Relaxed structures from a DFT study of Ge at the coincidence interface of Ir(111) with Ti-terminated TiN(111)

They can include metastable forms and reference structures, such as a clean host or a free molecule. Learned potentials proposed many of the starting structures, and made any amorphous part.

A periodic cell (GeIr95N39Ti52), relaxed in r2SCAN with the first 42 atoms held:
187
Lattice="10.8748 0 0 -5.4374 9.4178 0 5.4374 -3.1393 22.7769" pbc="T T T"
N 8.325 -2.415 18.509
N 11.258 -1.698 18.538
N 14.237 -1.001 18.509
N 6.295 -0.256 18.518
N 9.211 0.513 18.538
N 12.149 1.181 18.538
N 10.056 3.412 18.509
N 2.066 4.091 18.518
N 7.945 5.579 18.518
N -0.002 6.277 18.484
N 4.222 1.892 18.575
N 7.121 2.71 18.575
N 4.963 4.812 18.575
Ti 12.946 -2.128 19.702
Ti 5.066 -1.48 19.694
Ti 7.995 -0.733 19.702
Ti 10.873 -0.001 19.678
Ti 2.955 0.66 19.691
Ti 5.984 1.402 19.691
Ti 8.822 2.229 19.691
Ti 11.678 2.857 19.702
Ti 3.658 3.531 19.691
Ti 6.664 4.481 19.691
Ti 9.62 5.127 19.694
Ti 1.621 5.767 19.694
Ti 4.53 6.526 19.691
Ir 9.544 -0.803 21.832
Ir 12.232 -0.751 21.832
Ir 10.843 1.551 21.832
Ir -0.002 6.277 21.841
Ir 4.015 -0.765 21.875
Ir 6.721 -0.771 21.879
Ir 8.104 1.493 21.891
Ir 2.676 1.65 21.891
Ir 9.526 3.86 21.875
Ir 1.407 3.979 21.879
Ir 8.178 6.206 21.879
Ir 2.766 6.319 21.875
Ir 5.526 6.272 21.891
Ir 5.365 1.597 22.014
Ir 6.806 3.848 22.014
Ir 4.136 3.97 22.014
Ir -0.026 1.557 1.378
Ir 2.699 1.569 1.363
Ir 5.458 1.571 1.368
Ir 8.16 1.557 1.363
Ir -1.413 3.92 1.407
Ir 1.323 3.895 1.403
Ir 4.064 3.902 1.363
Ir 6.778 3.946 1.363
Ir 2.739 6.243 1.404
Ir -2.728 6.326 1.398
Ir -0.003 6.288 1.444
Ir 5.441 6.292 1.368
Ir 1.399 8.613 1.397
Ir 4.095 8.62 1.38
Ir -4.081 8.658 1.378
Ir -1.343 8.67 1.402
Ir 1.35 0.794 3.59
Ir 4.079 0.804 3.593
Ir 6.793 0.786 3.592
Ir 9.504 0.779 3.59
Ir -0.026 3.132 3.599
Ir 2.703 3.142 3.58
Ir 5.432 3.138 3.591
Ir 8.141 3.139 3.588
Ir -1.377 5.498 3.608
Ir 1.357 5.483 3.607
Ir 4.086 5.482 3.597
Ir 6.79 5.497 3.595
Ir 0.005 7.85 3.599
Ir 2.731 7.838 3.599
Ir 5.442 7.85 3.59
Ir -2.722 7.872 3.599
Ir 2.721 0.009 5.813
Ir 5.448 0.01 5.799
Ir 8.163 0.01 5.812
Ir 10.871 0.006 5.818
Ir 1.352 2.347 5.803
Ir 4.074 2.352 5.805
Ir 6.789 2.358 5.818
Ir 9.5 2.361 5.811
Ir -0.015 4.703 5.805
Ir 2.71 4.688 5.803
Ir 5.423 4.704 5.821
Ir 8.134 4.719 5.805
Ir -1.365 7.08 5.796
Ir 1.361 7.063 5.792
Ir 4.074 7.063 5.815
Ir 6.78 7.076 5.812
Ir 4.109 -0.759 8.001
Ir 6.85 -0.803 8.001
Ir 9.526 -0.797 8.045
Ir 12.246 -0.758 8.046
Ir 2.706 1.576 8.034
Ir 8.155 1.58 8.041
Ir 10.849 1.572 8.045
Ir 1.336 3.89 8.003
Ir 4.066 3.914 8.024
Ir 9.464 3.946 8.009
Ir 6.777 3.955 8.026
Ir 2.719 6.238 8.009
Ir -0.005 6.288 7.966
Ir 5.423 6.264 8.046
Ir 8.129 6.32 8.007
Ge 5.466 1.589 8.071
Ir 1.297 5.458 10.171
Ir -1.376 5.574 10.17
Ir 0.062 7.841 10.167
Ir 4.157 0.79 10.32
Ir 2.683 3.103 10.304
Ir -0.093 3.151 10.288
Ir 8.122 3.207 10.302
Ir 4.024 5.448 10.314
Ir 6.781 5.564 10.327
Ir 2.757 7.773 10.296
Ir -2.672 7.935 10.301
Ir 5.466 7.872 10.345
Ir 6.874 0.747 10.369
Ir 1.334 0.81 10.367
Ir 9.524 0.752 10.354
Ir 5.438 3.155 10.392
Ti 4.894 -1.416 12.499
Ti 7.92 -0.663 12.497
Ti 10.874 -0.004 12.509
Ti 2.88 0.724 12.477
Ti 5.797 1.481 12.498
Ti 8.797 2.123 12.486
Ti 0.903 2.885 12.493
Ti 3.812 3.646 12.505
Ti 6.691 4.288 12.501
Ti 9.646 4.934 12.493
Ti 1.779 5.875 12.497
Ti 4.635 6.553 12.487
Ti 7.492 7.184 12.495
N 9.599 -1.185 13.649
N 12.537 -0.517 13.648
N 10.487 1.694 13.647
N 0.472 4.599 13.611
N -1.687 6.702 13.613
N 1.216 7.52 13.61
N 4.578 0.245 13.668
N 7.51 0.996 13.682
N 2.547 2.408 13.673
N 5.435 3.14 13.709
N 8.364 3.834 13.668
N 3.37 5.324 13.674
N 6.255 6.003 13.682
Ti 6.264 -0.234 14.846
Ti 2.101 4.106 14.848
Ti 7.946 5.538 14.846
Ti 0 6.274 14.81
Ti 11.276 -1.699 14.872
Ti 3.329 -0.982 14.857
Ti 9.205 0.497 14.873
Ti 12.14 1.197 14.868
Ti 4.186 1.919 14.864
Ti 7.11 2.663 14.864
Ti 10.053 3.372 14.853
Ti 5.009 4.826 14.867
Ti 2.926 7.018 14.855
N 12.956 -2.189 16.089
N 5.015 -1.456 16.074
N 7.939 -0.713 16.087
N 10.875 -0.002 16.094
N 2.932 0.708 16.1
N 5.857 1.45 16.114
N 8.791 2.183 16.1
N 11.725 2.894 16.087
N 3.765 3.614 16.113
N 6.687 4.345 16.115
N 9.624 5.068 16.075
N 1.67 5.798 16.075
N 4.584 6.519 16.101
Ti 6.685 -1.928 17.325
Ti 9.605 -1.2 17.318
Ti 12.545 -0.501 17.316
Ti 4.61 0.229 17.341
Ti 7.541 0.976 17.333
Ti 10.47 1.695 17.316
Ti 2.51 2.394 17.332
Ti 8.366 3.874 17.342
Ti 0.425 4.587 17.325
Ti 3.332 5.306 17.342
Ti 6.257 6.042 17.332
Ti 9.198 6.749 17.327
Ti 5.435 3.137 17.38

A periodic cell (GeIr95N39Ti52), relaxed in r2SCAN with the first 42 atoms held:
187
Lattice="10.8748 0 0 -5.4374 9.4178 0 5.4374 -3.1393 22.7769" pbc="T T T"
N 8.325 -2.415 18.509
N 11.258 -1.698 18.538
N 14.237 -1.001 18.509
N 6.295 -0.256 18.518
N 9.211 0.513 18.538
N 12.149 1.181 18.538
N 10.056 3.412 18.509
N 2.066 4.091 18.518
N 7.945 5.579 18.518
N -0.002 6.277 18.484
N 4.222 1.892 18.575
N 7.121 2.71 18.575
N 4.963 4.812 18.575
Ti 12.946 -2.128 19.702
Ti 5.066 -1.48 19.694
Ti 7.995 -0.733 19.702
Ti 10.873 -0.001 19.678
Ti 2.955 0.66 19.691
Ti 5.984 1.402 19.691
Ti 8.822 2.229 19.691
Ti 11.678 2.857 19.702
Ti 3.658 3.531 19.691
Ti 6.664 4.481 19.691
Ti 9.62 5.127 19.694
Ti 1.621 5.767 19.694
Ti 4.53 6.526 19.691
Ir 9.544 -0.803 21.832
Ir 12.232 -0.751 21.832
Ir 10.843 1.551 21.832
Ir -0.002 6.277 21.841
Ir 4.015 -0.765 21.875
Ir 6.721 -0.771 21.879
Ir 8.104 1.493 21.891
Ir 2.676 1.65 21.891
Ir 9.526 3.86 21.875
Ir 1.407 3.979 21.879
Ir 8.178 6.206 21.879
Ir 2.766 6.319 21.875
Ir 5.526 6.272 21.891
Ir 5.365 1.597 22.014
Ir 6.806 3.848 22.014
Ir 4.136 3.97 22.014
Ir -0.023 1.555 1.376
Ir 2.702 1.567 1.368
Ir 5.461 1.568 1.363
Ir 8.163 1.553 1.365
Ir -1.397 3.919 1.41
Ir 1.321 3.896 1.396
Ir 4.066 3.9 1.363
Ir 6.777 3.94 1.371
Ir 2.74 6.24 1.404
Ir -2.722 6.33 1.404
Ir 0.002 6.278 1.441
Ir 5.443 6.291 1.367
Ir 1.4 8.611 1.399
Ir 4.097 8.618 1.379
Ir -4.078 8.656 1.376
Ir -1.337 8.668 1.402
Ir 1.356 0.793 3.586
Ir 4.08 0.802 3.594
Ir 6.799 0.782 3.596
Ir 9.511 0.775 3.59
Ir -0.029 3.134 3.587
Ir 2.717 3.133 3.592
Ir 5.445 3.142 3.578
Ir 8.139 3.133 3.596
Ir -1.37 5.497 3.611
Ir 1.365 5.478 3.61
Ir 4.089 5.479 3.597
Ir 6.796 5.497 3.596
Ir 2.737 7.832 3.598
Ir 5.445 7.847 3.59
Ir -2.716 7.86 3.592
Ir 0.009 7.857 3.61
Ir 2.722 0.005 5.802
Ir 5.454 0.01 5.814
Ir 8.174 0.004 5.812
Ir 10.881 0.002 5.817
Ir 1.352 2.341 5.793
Ir 4.082 2.342 5.814
Ir 6.799 2.363 5.812
Ir 9.512 2.358 5.804
Ir -0.008 4.694 5.795
Ir 2.719 4.677 5.813
Ir 5.433 4.702 5.813
Ir 8.139 4.721 5.815
Ir -1.366 7.077 5.797
Ir 1.373 7.057 5.801
Ir 4.084 7.056 5.817
Ir 6.791 7.076 5.808
Ir 4.132 -0.776 8.008
Ir 6.842 -0.788 8.008
Ir 9.536 -0.81 8.045
Ir 12.246 -0.757 8.043
Ir 5.486 1.571 8.031
Ir 8.152 1.577 8.042
Ir 10.821 1.567 8.04
Ir 1.328 3.889 7.996
Ir 4.088 3.9 8.022
Ir 6.777 3.932 8.029
Ir 9.48 3.936 8.008
Ir 2.724 6.219 8.014
Ir 0.005 6.272 7.969
Ir 5.432 6.26 8.044
Ir 8.139 6.322 8.003
Ge 2.739 1.548 8.096
Ir 1.31 5.437 10.183
Ir -1.366 5.563 10.167
Ir 0.081 7.809 10.182
Ir 6.87 0.76 10.323
Ir -0.076 3.135 10.29
Ir 2.683 3.068 10.325
Ir 5.433 3.127 10.344
Ir 8.138 3.202 10.297
Ir 4.026 5.427 10.32
Ir 6.791 5.553 10.304
Ir 2.762 7.762 10.285
Ir -2.663 7.93 10.293
Ir 9.517 0.74 10.355
Ir 1.31 0.79 10.405
Ir 4.192 0.752 10.369
Ir 5.465 7.856 10.361
Ti 4.886 -1.403 12.497
Ti 7.916 -0.666 12.496
Ti 10.877 0 12.509
Ti 2.872 0.741 12.492
Ti 5.804 1.47 12.502
Ti 8.791 2.122 12.483
Ti 0.898 2.886 12.507
Ti 3.811 3.649 12.492
Ti 6.686 4.285 12.487
Ti 9.644 4.936 12.491
Ti 1.77 5.884 12.5
Ti 4.63 6.556 12.485
Ti 7.485 7.187 12.493
N 9.596 -1.185 13.649
N 10.482 1.696 13.649
N 0.468 4.603 13.613
N -1.69 6.706 13.61
N 1.21 7.524 13.614
N 12.533 -0.519 13.655
N 4.575 0.253 13.676
N 7.508 0.994 13.68
N 2.542 2.417 13.684
N 5.431 3.138 13.701
N 8.361 3.836 13.663
N 3.364 5.326 13.671
N 6.251 6.001 13.674
Ti 2.098 4.111 14.848
Ti 7.941 5.539 14.841
Ti -0.006 6.277 14.809
Ti 11.274 -1.7 14.871
Ti 3.327 -0.978 14.857
Ti 6.262 -0.235 14.851
Ti 9.198 0.498 14.868
Ti 12.139 1.196 14.872
Ti 4.184 1.927 14.866
Ti 7.11 2.666 14.859
Ti 10.049 3.374 14.856
Ti 5.007 4.826 14.862
Ti 2.922 7.02 14.857
N 12.954 -2.188 16.087
N 5.013 -1.455 16.076
N 7.939 -0.712 16.089
N 10.872 -0.002 16.094
N 2.931 0.71 16.102
N 5.856 1.452 16.113
N 8.789 2.185 16.099
N 11.723 2.896 16.089
N 3.764 3.617 16.113
N 6.685 4.346 16.111
N 9.621 5.069 16.074
N 1.667 5.8 16.076
N 4.583 6.519 16.1
Ti 6.684 -1.928 17.325
Ti 9.604 -1.199 17.317
Ti 12.544 -0.501 17.318
Ti 4.608 0.23 17.344
Ti 7.542 0.976 17.331
Ti 10.469 1.696 17.317
Ti 2.507 2.395 17.332
Ti 8.365 3.875 17.34
Ti 0.425 4.588 17.326
Ti 3.333 5.307 17.341
Ti 6.256 6.042 17.331
Ti 9.197 6.75 17.325
Ti 5.436 3.137 17.378

A periodic cell (GeIr95N39Ti52), relaxed in r2SCAN with the first 42 atoms held:
187
Lattice="10.8748 0 0 -5.4374 9.4178 0 5.4374 -3.1393 22.7769" pbc="T T T"
N 8.325 -2.415 18.509
N 11.258 -1.698 18.538
N 14.237 -1.001 18.509
N 6.295 -0.256 18.518
N 9.211 0.513 18.538
N 12.149 1.181 18.538
N 10.056 3.412 18.509
N 2.066 4.091 18.518
N 7.945 5.579 18.518
N -0.002 6.277 18.484
N 4.222 1.892 18.575
N 7.121 2.71 18.575
N 4.963 4.812 18.575
Ti 12.946 -2.128 19.702
Ti 5.066 -1.48 19.694
Ti 7.995 -0.733 19.702
Ti 10.873 -0.001 19.678
Ti 2.955 0.66 19.691
Ti 5.984 1.402 19.691
Ti 8.822 2.229 19.691
Ti 11.678 2.857 19.702
Ti 3.658 3.531 19.691
Ti 6.664 4.481 19.691
Ti 9.62 5.127 19.694
Ti 1.621 5.767 19.694
Ti 4.53 6.526 19.691
Ir 9.544 -0.803 21.832
Ir 12.232 -0.751 21.832
Ir 10.843 1.551 21.832
Ir -0.002 6.277 21.841
Ir 4.015 -0.765 21.875
Ir 6.721 -0.771 21.879
Ir 8.104 1.493 21.891
Ir 2.676 1.65 21.891
Ir 9.526 3.86 21.875
Ir 1.407 3.979 21.879
Ir 8.178 6.206 21.879
Ir 2.766 6.319 21.875
Ir 5.526 6.272 21.891
Ir 5.365 1.597 22.014
Ir 6.806 3.848 22.014
Ir 4.136 3.97 22.014
Ir -0.024 1.557 1.374
Ir 2.698 1.564 1.372
Ir 5.464 1.565 1.371
Ir 8.163 1.555 1.362
Ir -1.404 3.921 1.403
Ir 1.318 3.896 1.397
Ir 4.065 3.904 1.372
Ir 6.782 3.943 1.365
Ir 2.739 6.239 1.403
Ir -2.724 6.322 1.399
Ir -0.002 6.277 1.441
Ir 5.444 6.29 1.365
Ir 1.399 8.611 1.396
Ir 4.097 8.617 1.379
Ir -4.08 8.655 1.377
Ir -1.34 8.665 1.405
Ir 1.359 0.793 3.58
Ir 4.08 0.795 3.6
Ir 6.794 0.785 3.584
Ir 9.509 0.772 3.584
Ir -0.021 3.127 3.598
Ir 2.713 3.132 3.596
Ir 5.436 3.135 3.593
Ir 8.139 3.131 3.595
Ir -1.372 5.494 3.609
Ir 1.364 5.479 3.608
Ir 4.09 5.468 3.585
Ir 6.793 5.494 3.594
Ir 2.736 7.832 3.596
Ir 5.441 7.844 3.589
Ir -2.721 7.864 3.599
Ir 0.009 7.852 3.609
Ir 2.718 0.001 5.809
Ir 5.46 0.006 5.806
Ir 8.167 0.003 5.792
Ir 10.871 -0.003 5.801
Ir 1.354 2.329 5.807
Ir 4.081 2.341 5.824
Ir 9.511 2.346 5.812
Ir 6.796 2.356 5.809
Ir -0.007 4.694 5.799
Ir 2.722 4.684 5.803
Ir 5.424 4.707 5.815
Ir 8.136 4.717 5.81
Ir -1.365 7.074 5.801
Ir 1.377 7.059 5.8
Ir 4.077 7.059 5.81
Ir 6.775 7.074 5.815
Ir 4.123 -0.764 8.011
Ir 6.851 -0.789 7.996
Ir 12.258 -0.768 8.043
Ir 2.727 1.56 8.043
Ir 5.463 1.572 8.029
Ir 8.136 1.604 8.037
Ir 10.854 1.57 8.038
Ir 1.339 3.879 8.007
Ir 4.079 3.896 8.031
Ir 6.778 3.93 8.03
Ir 9.476 3.936 8.008
Ir 2.707 6.194 8.006
Ir 0.005 6.273 7.967
Ir 5.432 6.251 8.042
Ir 8.134 6.312 8.002
Ge 9.543 -0.815 8.111
Ir 1.299 5.437 10.185
Ir -1.367 5.554 10.161
Ir 0.075 7.807 10.175
Ir 6.87 0.744 10.302
Ir 1.322 0.786 10.346
Ir 4.157 0.759 10.306
Ir -0.089 3.14 10.3
Ir 2.673 3.09 10.306
Ir 5.442 3.132 10.342
Ir 8.138 3.195 10.31
Ir 4.04 5.443 10.309
Ir 6.802 5.544 10.306
Ir 2.752 7.748 10.331
Ir -2.659 7.909 10.297
Ir 9.511 0.754 10.387
Ir 5.509 7.841 10.432
Ti 4.886 -1.405 12.492
Ti 7.924 -0.658 12.505
Ti 10.869 -0.009 12.521
Ti 2.877 0.734 12.48
Ti 5.804 1.476 12.487
Ti 8.807 2.125 12.486
Ti 0.901 2.892 12.498
Ti 3.812 3.647 12.49
Ti 6.686 4.287 12.491
Ti 9.641 4.942 12.495
Ti 1.767 5.883 12.504
Ti 4.615 6.556 12.506
Ti 7.476 7.191 12.499
N 0.467 4.603 13.614
N -1.69 6.707 13.61
N 1.21 7.526 13.613
N 9.594 -1.182 13.661
N 12.534 -0.514 13.651
N 4.575 0.255 13.666
N 7.509 1.001 13.677
N 10.488 1.7 13.652
N 2.545 2.414 13.676
N 5.434 3.137 13.698
N 8.363 3.838 13.666
N 3.361 5.322 13.673
N 6.248 6.003 13.677
Ti 6.259 -0.231 14.846
Ti 2.1 4.11 14.845
Ti 7.938 5.541 14.845
Ti -0.007 6.28 14.81
Ti 11.276 -1.697 14.876
Ti 3.328 -0.979 14.853
Ti 9.2 0.501 14.875
Ti 12.142 1.198 14.872
Ti 4.186 1.926 14.859
Ti 7.11 2.667 14.859
Ti 10.051 3.377 14.856
Ti 5.006 4.825 14.864
Ti 2.92 7.021 14.862
N 12.956 -2.186 16.088
N 5.013 -1.453 16.075
N 7.936 -0.711 16.09
N 10.873 0 16.097
N 2.933 0.711 16.1
N 5.856 1.453 16.111
N 8.789 2.187 16.1
N 11.724 2.896 16.088
N 3.763 3.616 16.113
N 6.684 4.346 16.113
N 9.621 5.071 16.075
N 1.666 5.799 16.076
N 4.582 6.519 16.102
Ti 6.683 -1.927 17.326
Ti 9.604 -1.199 17.318
Ti 12.545 -0.5 17.318
Ti 4.608 0.231 17.341
Ti 7.541 0.977 17.332
Ti 10.469 1.696 17.318
Ti 2.509 2.396 17.331
Ti 8.365 3.876 17.341
Ti 0.425 4.588 17.326
Ti 3.332 5.306 17.343
Ti 6.256 6.042 17.332
Ti 9.197 6.75 17.326
Ti 5.436 3.137 17.377

A periodic cell (GeIr95N39Ti52), relaxed in r2SCAN with the first 42 atoms held:
187
Lattice="10.8748 0 0 -5.4374 9.4178 0 5.4374 -3.1393 22.7769" pbc="T T T"
N 8.325 -2.415 18.509
N 11.258 -1.698 18.538
N 14.237 -1.001 18.509
N 6.295 -0.256 18.518
N 9.211 0.513 18.538
N 12.149 1.181 18.538
N 10.056 3.412 18.509
N 2.066 4.091 18.518
N 7.945 5.579 18.518
N -0.002 6.277 18.484
N 4.222 1.892 18.575
N 7.121 2.71 18.575
N 4.963 4.812 18.575
Ti 12.946 -2.128 19.702
Ti 5.066 -1.48 19.694
Ti 7.995 -0.733 19.702
Ti 10.873 -0.001 19.678
Ti 2.955 0.66 19.691
Ti 5.984 1.402 19.691
Ti 8.822 2.229 19.691
Ti 11.678 2.857 19.702
Ti 3.658 3.531 19.691
Ti 6.664 4.481 19.691
Ti 9.62 5.127 19.694
Ti 1.621 5.767 19.694
Ti 4.53 6.526 19.691
Ir 9.544 -0.803 21.832
Ir 12.232 -0.751 21.832
Ir 10.843 1.551 21.832
Ir -0.002 6.277 21.841
Ir 4.015 -0.765 21.875
Ir 6.721 -0.771 21.879
Ir 8.104 1.493 21.891
Ir 2.676 1.65 21.891
Ir 9.526 3.86 21.875
Ir 1.407 3.979 21.879
Ir 8.178 6.206 21.879
Ir 2.766 6.319 21.875
Ir 5.526 6.272 21.891
Ir 5.365 1.597 22.014
Ir 6.806 3.848 22.014
Ir 4.136 3.97 22.014
Ir -0.017 1.564 1.378
Ir 2.709 1.575 1.365
Ir 5.467 1.576 1.364
Ir 8.169 1.561 1.365
Ir -1.398 3.929 1.406
Ir 1.327 3.903 1.397
Ir 4.073 3.908 1.365
Ir 6.788 3.949 1.364
Ir 2.746 6.247 1.404
Ir -2.718 6.33 1.4
Ir 0.005 6.284 1.441
Ir 5.451 6.297 1.368
Ir 1.406 8.618 1.398
Ir 4.104 8.626 1.379
Ir -4.071 8.664 1.385
Ir -1.333 8.676 1.403
Ir 1.368 0.805 3.588
Ir 4.095 0.812 3.594
Ir 6.811 0.795 3.594
Ir 9.521 0.79 3.587
Ir -0.01 3.144 3.598
Ir 2.728 3.149 3.59
Ir 5.448 3.149 3.592
Ir 8.15 3.145 3.598
Ir -1.36 5.505 3.608
Ir 1.373 5.492 3.61
Ir 4.099 5.49 3.595
Ir 6.806 5.504 3.592
Ir 2.743 7.847 3.595
Ir -2.702 7.878 3.601
Ir 0.021 7.868 3.605
Ir 5.456 7.856 3.594
Ir 2.737 0.017 5.809
Ir 5.473 0.021 5.811
Ir 8.19 0.02 5.808
Ir 10.897 0.018 5.808
Ir 1.372 2.347 5.796
Ir 4.096 2.362 5.82
Ir 6.816 2.377 5.817
Ir 9.529 2.374 5.816
Ir 0.009 4.718 5.805
Ir 2.731 4.704 5.81
Ir 5.443 4.723 5.821
Ir 8.155 4.736 5.814
Ir -1.354 7.094 5.788
Ir 1.39 7.075 5.799
Ir 4.107 7.082 5.792
Ir 6.804 7.09 5.808
Ir 6.862 -0.763 8.007
Ir 9.557 -0.785 8.024
Ir 4.137 -0.743 8.011
Ir 12.267 -0.747 8.046
Ir 2.749 1.584 8.033
Ir 5.477 1.598 8.029
Ir 8.172 1.607 8.039
Ir 10.874 1.586 8.035
Ir 1.355 3.9 8.008
Ir 4.094 3.917 8.038
Ir 6.796 3.953 8.03
Ir 9.499 3.971 8.023
Ir 0.003 6.314 7.967
Ir 2.77 6.271 7.993
Ir 5.456 6.284 8.036
Ir 8.159 6.336 8.001
Ge 1.349 5.441 9.972
Ir -1.355 5.585 10.211
Ir 0.114 7.861 10.203
Ir 4.168 0.791 10.312
Ir 6.886 0.793 10.314
Ir -0.088 3.147 10.311
Ir 2.703 3.105 10.322
Ir 8.153 3.246 10.317
Ir 4.069 5.464 10.307
Ir 6.813 5.576 10.313
Ir 2.807 7.837 10.267
Ir -2.632 7.941 10.304
Ir 1.346 0.828 10.355
Ir 9.54 0.765 10.352
Ir 5.453 3.157 10.356
Ir 5.49 7.877 10.354
Ti 1.747 5.865 12.447
Ti 4.882 -1.438 12.513
Ti 7.885 -0.676 12.497
Ti 10.868 -0.015 12.512
Ti 2.872 0.72 12.49
Ti 5.793 1.466 12.497
Ti 8.779 2.114 12.484
Ti 0.884 2.855 12.514
Ti 3.804 3.646 12.503
Ti 6.678 4.283 12.501
Ti 9.601 4.919 12.521
Ti 4.612 6.559 12.491
Ti 7.477 7.182 12.495
N 9.576 -1.188 13.644
N 0.451 4.586 13.593
N 9.169 6.691 13.628
N 1.204 7.499 13.613
N 12.527 -0.524 13.651
N 4.568 0.236 13.67
N 7.495 0.986 13.68
N 10.469 1.68 13.655
N 2.537 2.402 13.682
N 5.425 3.132 13.706
N 8.339 3.819 13.685
N 3.34 5.321 13.651
N 6.236 5.998 13.675
Ti 6.252 -0.247 14.845
Ti 2.086 4.101 14.841
Ti -0.01 6.259 14.81
Ti 2.899 7.006 14.837
Ti 11.265 -1.706 14.872
Ti 3.318 -0.988 14.86
Ti 9.189 0.489 14.869
Ti 12.133 1.185 14.875
Ti 4.177 1.917 14.863
Ti 7.099 2.653 14.864
Ti 10.04 3.362 14.857
Ti 4.993 4.824 14.865
Ti 7.925 5.534 14.855
N 12.947 -2.192 16.091
N 5.008 -1.463 16.076
N 7.932 -0.722 16.087
N 10.865 -0.007 16.095
N 2.927 0.704 16.102
N 5.85 1.442 16.113
N 8.782 2.177 16.102
N 11.718 2.891 16.087
N 3.755 3.612 16.111
N 6.672 4.341 16.113
N 9.615 5.062 16.078
N 1.661 5.792 16.068
N 4.572 6.516 16.097
Ti 6.681 -1.93 17.323
Ti 9.602 -1.202 17.317
Ti 12.541 -0.504 17.318
Ti 4.606 0.228 17.343
Ti 7.538 0.974 17.335
Ti 10.466 1.692 17.316
Ti 2.506 2.394 17.331
Ti 8.362 3.872 17.342
Ti 0.422 4.584 17.327
Ti 3.329 5.305 17.338
Ti 6.253 6.04 17.335
Ti 9.195 6.747 17.329
Ti 5.432 3.136 17.378
